DFT results

- indium monotelluride (R3m): r²SCAN+rVV10 ΔE_hull 0.0 meV/atom, cohesive energy 3.01 eV atom⁻¹, mass density 5.63 g/cm^3, ΔE_f with SOC -0.434 eV atom⁻¹; vs experimental value: InTe (I4/mcm): density 6.29 g/cm³ (298 K), formation enthalpy -17.2 kcal/mol (298 K)
- Mg₂PdSn (Pmmn): DFT (r2SCAN) bulk resistivity times mean free path along the axis where the product is largest 26.0 ×10⁻¹⁶ Ω m²
- Mg6AgZn (I4/mmm): DFT (r2SCAN) average Bader charge of Mg 0.71 e, average Bader charge of Ag -2.39 e, average Bader charge of Zn -1.87 e
- Ru₄Rh₄Pt (I4/mmm): DFT (r2SCAN) imaginary part of the interband dielectric function at 0.5 eV 320, imaginary part of the interband dielectric function at 0.75 eV 176, imaginary part of the interband dielectric function at 1 eV 109, imaginary part of the interband dielectric function at 1.25 eV 73, imaginary part of the interband dielectric function at 1.5 eV 58, imaginary part of the interband dielectric function at 2 eV 38
- Ca3RhAu2 (Pnma): DFT (r2SCAN) average volume per atom 24.7 Å^3/atom
- CaAl2S4 (Pnma): DFT (r2SCAN) distance between the nearest aluminum and sulfur atoms 2.24 Å, distance between the nearest calcium and sulfur atoms 2.78 Å
- UHTeBr (R3m): hybrid DFT (HSE06) calculated minimum direct band gap 0.86 eV
- Y₂ScAs₂ (P4/mbm): DFT (r2SCAN) average Bader volume of Y 16.7 Å^3, average Bader volume of Sc 19.4 Å^3, average Bader volume of As 30.5 Å^3